[ωB97M-V//ωB97X-D3(BJ)] gas-phase protolysis Ir(CH2CHCHCH2)Cp + HCOOH → Ir(CH2CHCHCH2)(HCOO) + CpH (remark: this method missed its lab check on transition metals' reaction enthalpies): enthalpy of reaction at 298 K = 123.1 kJ/mol, Gibbs free energy change for the reaction at 100 °C and 1 bar = 117.4 kJ/mol, Gibbs free energy change for the reaction at 200 °C and 1 bar = 115.9 kJ/mol, Gibbs free energy change for the reaction at 300 °C and 1 bar = 114.5 kJ/mol, Gibbs free energy change for the reaction at 400 °C and 1 bar = 113.1 kJ/mol
[ωB97M-V//ωB97X-D3(BJ)] gas-phase reaction SiHCl3 + PH3 → PH2SiCl3 + H2: enthalpy of reaction at 298 K = -8.9 kJ/mol, Gibbs free energy change for the reaction at 100 °C and 1 bar = -0.6 kJ/mol, Gibbs free energy change for the reaction at 200 °C and 1 bar = 1.2 kJ/mol, Gibbs free energy change for the reaction at 300 °C and 1 bar = 2.6 kJ/mol, Gibbs free energy change for the reaction at 400 °C and 1 bar = 3.7 kJ/mol
[PW6B95-D3(BJ)//ωB97X-D3(BJ)] the gas-phase protolysis InH(CH3)2 + H2 → InH2(CH3) + CH4: enthalpy of reaction at 298 K = -38.5 kJ/mol
[CCSD(T)//ωB97X-D3(BJ)] homogeneous gas reaction in which W(CH3)3Cl3 and Al(CH3)3 swap ligands to yield W(CH3)4Cl2 and Al(CH3)2Cl (remark: not checked against measurements): enthalpy of reaction at 298 K = -63.4 kJ/mol
[PW6B95-D3(BJ)//ωB97X-D3(BJ)] the gas-phase abstraction MoOCl3 + SiCl3 → MoOCl2 + SiCl4 (remark: the same calculation in ωB97M-V missed its lab check on transition metals' reaction enthalpies): enthalpy of reaction at 298 K = -122.3 kJ/mol
[PBE0-D3(BJ)//ωB97X-D3(BJ)] the gas-phase ligand exchange WH(O)F3 + BH3 → WH2(O)F2 + BH2F (remark: not checked against measurements): enthalpy of reaction at 298 K = -35.5 kJ/mol
[PBE0-D3(BJ)//ωB97X-D3(BJ)] gas-phase protolysis Al(CH3CH(CH3)O)(CH3)2 + PH3 → Al(CH3CH(CH3)O)(CH3)(PH2) + CH4: enthalpy of reaction at 298 K = -53.9 kJ/mol
[PBE0-D3(BJ)//ωB97X-D3(BJ)] the gas-phase addition Mo((CH3)3CN)2(N(CH3)2)2 + HCl → Mo((CH3)3CNH)((CH3)3CN)(N(CH3)2)2Cl (remark: not checked against measurements): enthalpy of reaction at 298 K = -82.6 kJ/mol
[PW6B95-D3(BJ)//ωB97X-D3(BJ)] gas-phase reaction SiH3N(CH3)2 + CH3CH2OH → SiH3OCH2CH3 + HN(CH3)2: enthalpy of reaction at 298 K = -42.0 kJ/mol
[PW6B95-D3(BJ)//ωB97X-D3(BJ)] the gas-phase oxidative addition PtCl2(CO) + HBr → PtHBrCl2(CO) (remark: the same calculation in ωB97M-V missed its lab check on transition metals' reaction enthalpies): enthalpy of reaction at 298 K = -19.9 kJ/mol
[PW6B95-D3(BJ)//ωB97X-D3(BJ)] gas-phase protolysis SiH(N(CH3)2)3 + HCl → SiCl(N(CH3)2)3 + H2: enthalpy of reaction at 298 K = -109.3 kJ/mol
[PW6B95-D3(BJ)//ωB97X-D3(BJ)] gas-phase ligand exchange TiH(CH3)Cp2 + SiH4 → TiH2Cp2 + SiH3CH3 (remark: not checked against measurements): enthalpy of reaction at 298 K = -23.1 kJ/mol